First-principles data

Task: estimate the SCAN result for triclinic S2Se2SiSn (P1).
Answer: electron effective mass 0.30 m_0

Q: What does BEEF-vdW give for KNaPdSe2 (Cmc21)?
A: The electron effective mass is 0.60 m_0.

Task: estimate the GGA-PBEsol result for orthorhombic In4Nb2O16PV (Imm2).
Answer: electron effective mass 0.91 m_0

Task: estimate the GGA-PBEsol result for trigonal CF2N2Sr2 (P-3m1).
Answer: electron effective mass 0.61 m_0

Task: estimate the TASK result for Se5S3 (P1).
Answer: electron effective mass 0.38 m_0

Q: What does GGA-PBEsol give for trigonal AlO3Si (P-31m)?
A: The electron effective mass is 1.18 m_0.

Task: estimate the GGA-PBEsol result for cubic F7HTi4 (P-43m) (remark: doubtful).
Answer: electron effective mass 0.85 m_0

Q: What does r²SCAN give for trigonal HgSe2TeZn2 (P3m1)?
A: The electron effective mass is 0.05 m_0.

Task: estimate the r2SCAN+SOC result for monoclinic I2Se2Zr (C2/m) (remark: doubtful).
Answer: electron effective mass 1.16 m_0

Task: estimate the mTASK result for monoclinic Al6As2NP3 (Pm).
Answer: electron effective mass 0.29 m_0

Task: estimate the r²SCAN result for GdNbO4 (C2/c) (remark: doubtful).
Answer: electron effective mass 1.25 m_0

Q: What does r²SCAN give for orthorhombic ordered Hg0.5Zn0.5S (Pmn21)?
A: The electron effective mass is 0.11 m_0.